DFT results

Compound	Space group	Functional	Mean distance d_avg of the 13 nearest atoms from the Ga site [Å]
monoclinic CrGa	P2_1	r²SCAN	2.835